LiMnSb (P4/nmm) was studied in r2SCAN, averaged at 300 K, where its average effective mass of holes equals 0.77 m_0.
RbAu(IO3)4 (C2) was studied in DFT-r2SCAN, where its theoretical density equals 5.42 g/cc, its energy relative to the most stable decomposition products equals -8 meV atom⁻¹ and its cohesive energy E_c equals 2.86 eV/atom.
La2WO6 (I-42m) was studied in r2SCAN, of the electrons alone, at long wavelengths, where its n equals 1.938 and its optical birefringence equals 0.011.
CuGe2P3 (Imm2) was studied in DFT-PBEsol, where its full-QHA α_V/3 at 300 K (PBEsol) equals 6.5 10⁻⁶/K and its proportion of the expansion from γ > 0 modes offset by γ < 0 modes at 300 K in PBEsol equals 9 %. When CuGe2P3 (E1, F-43m) is measured, the linear thermal expansion coefficient is 8.21 10⁻⁶/K.
Within HSE06+D3, SbPS4 (C2221) is found to have a calculated smallest direct gap of 2.62 eV and a theoretical density of 3.23 g/cc.
LiSiBO4 (I-4) was studied in DFT-HSE06 (remark: without LO-TO splitting), where its maximum zone-center phonon frequency (no LO-TO splitting) equals 1014 cm^-1.
Within DFT-r2SCAN, CuZn2AlS4 (I-4) is found to have a theoretical density of 3.83 g/cc, an energy relative to the most stable decomposition products of 3 meV atom⁻¹ and a cohesive energy E_c of 3.75 eV/atom.
Within DFT-r2SCAN, Li4PdHg2Cd (I4/mmm) (remark: metallic, and in good metals electrons carry most of the heat) is found to have a Debye sound velocity of 1.47 km/s, a fastest elastic wave speed in any crystal direction of 3.27 km/s, a slowest speed of sound in any crystal direction of 0.63 km/s, a polycrystalline acoustic impedance of 23.3 MRayl and an amorphous limit of the lattice thermal conductivity at 300 K from the Cahill model of 0.47 W/mK.
LiCaVO4 (Cmcm) (temperature: 300) was studied in DFT-r2SCAN, where its c-axis κ_lat at 300 K from first-principles Boltzmann transport (r²SCAN) equals 5.71 W/mK.
half-Heusler NiZnSb was studied in DFT-PBEsol, where its electrical resistivity due to phonon scattering at 300 K along the least resistive direction equals 7.68 μΩ-cm, its maximum-to-minimum directional resistivity ratio equals 1.00, its phonon-limited electrical resistivity at 77 K from the Ziman formula equals 1.28 μΩ-cm, its phonon-limited temperature coefficient of resistivity α (300 K) equals 0.36 % per K, its electron mean free time in the Drude model at 300 K equals 14.1 fs and its Drude plasma frequency ω_p from PBEsol equals 6.72 eV.
Sr2Pt (Pnma) (wavelength: 633, thickness: 10) was studied in DFT-r2SCAN, where its minimum plasma energy over polarizations equals 1.96 eV, its optical transmission window width above the lowest-energy plasmon equals 0.00 eV, its spectral reflectance at 633 nm equals 53 %, its −ε′/ε″ (633 nm) equals 0.41, its L* value equals 77 and its a* equals -6.
SrNi2P2 (P4/mmm) was studied in DFT-r2SCAN (remark: the magnetic order is undecided), where its maximum magnetic moment on an individual atom equals 0.25 μ_B, its spontaneous magnetization equals 0.06 T, its modulus of the electron spin polarization P(E_F) equals 71 % and its ferromagnetic stabilization energy relative to the lowest competing magnetic order equals 1.3 meV per magnetic atom.
Within G0W0 from r2SCAN (with r2SCAN's spin-orbit coupling added), Li2HgOCl2 (Cmc21) is found to have a calculated lowest direct G₀W₀ quasiparticle gap including SOC of 5.78 eV and a calculated energy difference between the lowest direct and fundamental quasiparticle gaps (G₀W₀ including spin–orbit coupling) of 0.12 eV.
Within r2SCAN+rVV10, Zn2InAsSe2 (P3m1) is found to have a formation energy of -0.63 eV/atom.
Within DFT-r2SCAN, Ra2SrI6 (Immm) is found to have an ε_∞ of 3.53.
Within DFT-r2SCAN, rock-salt HfC (Fm-3m) is found to have a theoretical density of 12.66 g/cc, a cohesive energy E_c of 8.07 eV/atom and a density of states at the Fermi level of 0.12 per eV per atom. In experiments on HfC (Fm-3m), the density is 12.2 g/cm³ (ceramic, bulk density) and the cohesive energy is 8.225 eV per atom (NaCl type).